| formula | space group | method | remark | ΔH_mix relative to NbRh2Zn (I4/mmm) and NbRh2Hg (I4/mmm) [meV per atom] |
|---|---|---|---|---|
| Nb2Rh4ZnHg | Cmmm | r2SCAN+SOC | doubtful: it includes the strain energy of another functional's geometry | 12.54 |